Calculated properties

When Co11Gd3Si4 (P6/mmm, #191) is calculated with PBE+U, the lattice constant a is 5.149 Å and the lattice constant c is 10.92 Å. We ran PBE0@PBE on RbCs3F4 (Cmmm, #65) (under uniaxial strain of -1.5% in the [100] direction) and found that its theoretical smallest direct gap is 8.035 eV. When Ti3HfO8 (P-4m2, #115) (shear strain of +6.75% between the [110] and [001] directions) is calculated with hybrid DFT (HSE06) (remark: doubtful: the cells may differ in a second way, such as a distortion that only some of them made, so their differences needn't come from the stated change), the theoretical band gap is 3.60 eV. We ran DFT (PBE) on NbKO3 (P4mm, #99) and found that its theoretical smallest direct gap is 2.488 eV.